First-principles data

crystal & symmetry & method & energy of mixing from K4ZnSb2 and K4ZnBi2 in the R-3m structure [meV/atom] \\
\hline
BiZnK$_{4}$Sb & R3m, rhombohedral & SCAN+rVV10 & 0.796 \\